Ba3Si6O12N2 in R-3 | DFT (r2SCAN) | bulk modulus: 77 GPa
Tm2SiO5 in P21/c | DFT (r2SCAN) | formation energy: -3.71 eV/atom
Tl2CuAsO4 in P21 | DFT (r2SCAN) | electronic permittivity by r2SCAN: 4.77
KBe₂(BO₃)F₂ in R32, #155 | DFT (r2SCAN) | formation energy: -3.04 eV/atom